Calculated properties

rev-vdW-DF2 predicts that the surface reaction CH2CCHC_ads → CHCCHC_ads + H_ads on single-crystal Ru(10-11) (remark: not checked against measurements) has a reaction energy with each species adsorbed separately of -0.37 eV.